Simulation summary

We ran r2SCAN on an In atom (bonded to 4 O; 3.73 Å from the defect) at an O vacancy (charge 0; the missing O was bonded to 2 In and 1 Ga; nearest metals Ga at 1.7 Å, In at 1.9 Å, In at 2.7 Å, In at 3.5 Å and In at 3.6 Å) in amorphous-phase InGaZnO4 (remark: such values missed their lab check, which had only other elements; a learned potential made the glass) and found that its ¹¹⁵In quadrupolar coupling constant C_Q is -170 MHz and its η_Q is 0.42.